First-principles data

Calculations on nitrogen substituting for oxygen in amorphous InGaZnO$_{4}$ (at an O site originally bonded to Ga at 1.92 Å, Zn at 2.00 Å, Ga at 2.11 Å, In at 2.25 Å) with HISS (remark: a learned potential made the glass; not checked against measurements, and a related check on crystals missed; one site in one model) yield an O vacancy filling energy relative to ½N$_{2}$ (q = 0 empty, q = -1 filled, E$_{F}$ at the CBM, negative if exothermic) of -1.20 eV and an O vacancy filling energy relative to ½N$_{2}$ (q = +2 empty, q = -1 filled, E$_{F}$ at the CBM, negative if exothermic) of -1.48 eV. With r2SCAN meta-GGA, we obtain for a substitutional nitrogen impurity (N_O) in amorphous In-Ga-Zn-O of composition In:Ga:Zn = 2:1:1 (fourfold O site in the pristine host, with Zn at 1.94 Å and In at 2.12, 2.14 and 2.19 Å) (remark: a learned potential made the glass; not checked against measurements, and a related check on crystals missed; one site in one model) an O vacancy filling energy relative to ½N$_{2}$ (q = 0 empty, q = -1 filled, E$_{F}$ at the CBM, negative if exothermic) of 0.34 eV and an O vacancy filling energy relative to ½N$_{2}$ (q = +2 empty, q = -1 filled, E$_{F}$ at the CBM, negative if exothermic) of 0.46 eV. Calculations on fluorine substituting for oxygen in amorphous Ga$_{2}$O$_{3}$ (Ga–O bond distances of 1.86, 1.86 and 1.91 Å at this oxygen site before the defect is introduced) with HISS (remark: a learned potential made the glass; not checked against measurements; one site in one model) yield an O vacancy filling energy relative to ½F$_{2}$ (q = 0 empty, q = +1 filled, E$_{F}$ at the CBM, negative if exothermic) of -3.20 eV and an O vacancy filling energy relative to ½F$_{2}$ (q = +2 empty, q = +1 filled, E$_{F}$ at the CBM, negative if exothermic) of -6.82 eV. Calculations on the Cl_O defect in a-In-Zn-O (In/Zn = 2/1) (site: O, original coordination: 4 In (2.10, 2.18, 2.26, 2.26 Å)) with HSE06 (relaxed in HSE06) (remark: a learned potential made the glass; not checked against measurements; one site in one model) yield an O vacancy filling energy relative to ½Cl$_{2}$ (q = 0 empty, q = +1 filled, E$_{F}$ at the CBM, negative if exothermic) of -2.40 eV and an O vacancy filling energy relative to ½Cl$_{2}$ (q = +2 empty, q = +1 filled, E$_{F}$ at the CBM, negative if exothermic) of -1.70 eV. Calculations on the F_O defect in a-In-Ga-O (In/Ga = 3/1) (O site, d(O–Ga) = 1.89, 1.98 Å and d(O–In) = 2.15, 2.45 Å in the pristine structure) with DD-PBE0 (remark: a learned potential made the glass; not checked against measurements; one site in one model) yield an O vacancy filling energy relative to ½F$_{2}$ (q = 0 empty, q = +1 filled, E$_{F}$ at the CBM, negative if exothermic) of -4.71 eV and an O vacancy filling energy relative to ½F$_{2}$ (q = +2 empty, q = +1 filled, E$_{F}$ at the CBM, negative if exothermic) of -3.71 eV. With HSE06 (relaxed in HSE06), we obtain for the Cl_O defect in a-In-Ga-O (In/Ga = 1/2) (on a threefold-coordinated O site with Ga (1.94, 1.97 Å) and In (2.19 Å) neighbors in the pristine host) (remark: a learned potential made the glass; not checked against measurements; one site in one model) an O vacancy filling energy relative to ½Cl$_{2}$ (q = 0 empty, q = +1 filled, E$_{F}$ at the CBM, negative if exothermic) of -2.37 eV and an O vacancy filling energy relative to ½Cl$_{2}$ (q = +2 empty, q = +1 filled, E$_{F}$ at the CBM, negative if exothermic) of -1.69 eV. With HISS, we obtain for F on O's site in amorphous Ga-Zn oxide (Ga:Zn = 1:5) (at an O site originally bonded to Zn at 1.96 Å, Zn at 2.00 Å, Zn at 2.02 Å, Zn at 2.03 Å) (remark: a learned potential made the glass; not checked against measurements; one site in one model) an O vacancy filling energy relative to ½F$_{2}$ (q = 0 empty, q = +1 filled, E$_{F}$ at the CBM, negative if exothermic) of -3.77 eV and an O vacancy filling energy relative to ½F$_{2}$ (q = +2 empty, q = +1 filled, E$_{F}$ at the CBM, negative if exothermic) of -5.73 eV. With DD-PBE0, we obtain for the F_O defect in a-In-Ga-O (In/Ga = 1/1) (fourfold O site in the pristine host, with Ga at 2.02 Å and In at 2.09, 2.17 and 2.33 Å) (remark: a learned potential made the glass; not checked against measurements; one site in one model) an O vacancy filling energy relative to ½F$_{2}$ (q = 0 empty, q = +1 filled, E$_{F}$ at the CBM, negative if exothermic) of -3.26 eV and an O vacancy filling energy relative to ½F$_{2}$ (q = +2 empty, q = +1 filled, E$_{F}$ at the CBM, negative if exothermic) of -5.52 eV. Calculations on F on O's site in amorphous In-Ga-Zn oxide (In:Ga:Zn = 3:1:1) (at an O site originally bonded to Ga at 1.83 Å, In at 2.07 Å, In at 2.20 Å) with DD-PBE0 (remark: a learned potential made the glass; not checked against measurements; one site in one model) yield an O vacancy filling energy relative to ½F$_{2}$ (q = 0 empty, q = +1 filled, E$_{F}$ at the CBM, negative if exothermic) of -3.58 eV and an O vacancy filling energy relative to ½F$_{2}$ (q = +2 empty, q = +1 filled, E$_{F}$ at the CBM, negative if exothermic) of -4.41 eV. With HISS, we obtain for a substitutional nitrogen impurity (N_O) in amorphous In-Ga-Zn-O of composition In:Ga:Zn = 1:3:2 (O site, original bond lengths Ga–O 1.84 Å, Zn–O 1.98 Å, Ga–O 2.01 Å, Zn–O 2.16 Å) (remark: a learned potential made the glass; not checked against measurements, and a related check on crystals missed; one site in one model) an O vacancy filling energy relative to ½N$_{2}$ (q = 0 empty, q = -1 filled, E$_{F}$ at the CBM, negative if exothermic) of -1.21 eV and an O vacancy filling energy relative to ½N$_{2}$ (q = +2 empty, q = -1 filled, E$_{F}$ at the CBM, negative if exothermic) of -1.74 eV. Calculations on a substitutional fluorine impurity (F_O) in amorphous In-Ga-Zn-O of composition In:Ga:Zn = 4:2:3 (In–O bond distances of 2.05, 2.10 and 2.11 Å at this oxygen site before the defect is introduced) with DD-PBE0 (remark: a learned potential made the glass; not checked against measurements; one site in one model) yield an O vacancy filling energy relative to ½F$_{2}$ (q = 0 empty, q = +1 filled, E$_{F}$ at the CBM, negative if exothermic) of -3.87 eV and an O vacancy filling energy relative to ½F$_{2}$ (q = +2 empty, q = +1 filled, E$_{F}$ at the CBM, negative if exothermic) of -5.05 eV. Calculations on the N_O defect in a-In-Ga-O (In/Ga = 1/5) (on a threefold-coordinated O site with Ga (1.87, 1.94 Å) and In (2.16 Å) neighbors in the pristine host) with HSE06 hybrid DFT (remark: a learned potential made the glass; not checked against measurements, and a related check on crystals missed; one site in one model) yield an O vacancy filling energy relative to ½N$_{2}$ (q = 0 empty, q = -1 filled, E$_{F}$ at the CBM, negative if exothermic) of -1.04 eV and an O vacancy filling energy relative to ½N$_{2}$ (q = +2 empty, q = -1 filled, E$_{F}$ at the CBM, negative if exothermic) of -1.94 eV.